DFT results

With HSE06, we obtain for the (010) Sc₂S₃ surface (No. 70) (5.1 Å film) an IP of 6.34 eV. Calculations on a neutral Al vacancy in a sheet of AlOCl (24-atom cell) with HLE17 yield a largest atomic spin magnetic moment of 0.865 μ_B. With MS0, we obtain for an isolated sheet of Li₂SeI₆ (No. 148) (2 layers) a calculated minimum direct band gap of 2.147 eV. Calculations on BaRuIn₃ (No. 221) with MS-PBEl yield a N(E) within ~0.4 eV of EF of 0.518 states/eV per atom. Calculations on the point defect Pb_Li in LiNbO3-type LiUO₃ (1 in 8) with vdW-DF2 (remark: doubtful: it includes the strain energy of another functional's geometry) yield an energy of substitution of 4.29 eV. Calculations on the (110) CuMoO₄ surface (No. 63) (4.8 Å film) with GGA-PBEsol yield an EA of 7.06 eV. Calculations on TaPd (No. 123) with LDA (VWN) yield a N(E) within ~0.2 eV of EF of 0.759 states/eV per atom and a mean Fermi speed of 5.325 10⁵ m/s. With r2SCAN+rVV10, we obtain for Pt substituting for Cu in orthorhombic CuGeO3 (Pmma) (1 in 6) (remark: not the ground state) an energy of substitution of 1.48 eV.